Sc2VInN (space group P4/mmm) by r2SCAN + spin-orbit coupling -> magnetic anisotropy constant -0.16 MJ/m³, magnetic anisotropy energy -0.084 meV per magnetic atom
Ga5IrTi (space group P4/mmm) by r2SCAN meta-GGA -> field gradient Vzz (Ir) 6.43 ×10²¹ V/m², field gradient's asymmetry (Ir) 0.00, quadrupole coupling size (Ir) 127 MHz, highest NQR line (Ir) 63.5 MHz
Zn3Au (space group P63/mmc) by r2SCAN meta-GGA -> field gradient Vzz (Au) -7.73 ×10²¹ V/m², field gradient's asymmetry (Au) 0.00, quadrupole coupling size (Au) 102 MHz, highest NQR line (Au) 51.1 MHz
tetragonal CoPt(101) deposited on tetragonal NbBO4(110) by r2SCAN+rVV10 -> interface dipole -1.62 eV
AmSr6O8 (space group Fm-3m) by r2SCAN shifted to the HSE06 gap -> onset of direct absorption at 10 per μm 2.77 eV
WBi6O12 (space group R-3), vanadium-for-W substitution, growth conditions most conducive to defect formation by r2SCAN+rVV10 with HSE06 band edges -> formation energy with Fermi level in mid gap 1.13 eV
anorpiment (As2S3) (space group P-1), electrons by r2SCAN + spin-orbit coupling -> Seebeck coefficient at 300 K (doping 1e+21 per cm³) -48 μV/K
Ba2Ir2GeSi (space group P4mm) by r2SCAN+rVV10 -> magnetic moment 0.00 μB per atom
Yb3Si5 on InGaAs2(110) by r2SCAN meta-GGA -> interface energy -0.17 J/m²
Zn5Fe4 (space group I4/mmm) by r2SCAN + spin-orbit coupling -> orbital moments (spins along c, Fe) 0.050 μB, orbital moments (spins along a, Fe) 0.055 μB
BaPd5Au7 (space group Imm2) by r2SCAN meta-GGA -> field gradient's asymmetry (Ba) 0.17
Y2Pt3AuSi4 (space group P-4m2) by r2SCAN meta-GGA -> field gradient Vzz (Au) -8.71 ×10²¹ V/m², field gradient's asymmetry (Au) 0.00, quadrupole coupling size (Au) 115 MHz, highest NQR line (Au) 57.6 MHz
Ge4Se3S (space group P-1) by HSE06 + spin-orbit coupling -> undoped conductivity over relaxation time (best conducting, 600 K) 1.9e-05 ×10¹⁸ per Ω m s, undoped conductivity over relaxation time (second, 600 K) 8.8e-06 ×10¹⁸ per Ω m s, undoped conductivity over relaxation time (third, 600 K) 6.3e-06 ×10¹⁸ per Ω m s
ZnAu2SiTe4 (space group I-42m), 197Au Mössbauer spectrum by r2SCAN+rVV10 -> quadrupole splitting (Au) -0.51 mm/s, field gradient Vzz (Au) -4.83 ×10²¹ V/m², field gradient's asymmetry (Au) 0.00
As0.09Sb0.18S0.73 glass by a learned potential (remark: the network and its density may be an artifact of the potential) -> mean coordination 2.292
WCoLa3O6S3 (space group P63/m), Ho-for-La substitution, growth conditions most conducive to defect formation by r2SCAN with HSE06 band edges -> formation energy with Fermi level in mid gap 0.68 eV